First-principles data

formula; space group; system; method; remark; isotropic HFCC for ¹³C [MHz]; axial component b of the carbon-13 hyperfine tensor (A∥ = a + 2b) [MHz]; N↑ − N↓ in the atom's Voronoi cell [electrons]
C; Fd-3m; substitutional Li atom (Li_C), charge -1, spin 1, about Cs symmetry, nucleus: C with 3 C at 1.47 to 1.49 Å and 1 Li at 1.68 Å, 2.85 Å from the atom with the most spin; PBEsol on HSE06 geometries; -; 14.3; 10.0; 0.163
4H-SiC; P63mc; Ti on Si's site next to interstitial C, 4H polytype, charge +1, spin 1/2, on the quasi-cubic site of Si, about Cs symmetry, nucleus: C with 3 Si at 1.84 to 1.86 Å and 1 Ti at 2.02 Å, 2.89 Å from the atom with the most spin; PBEsol on HSE06 geometries; this charge is never the stable one; 4.40; 5.86; 0.059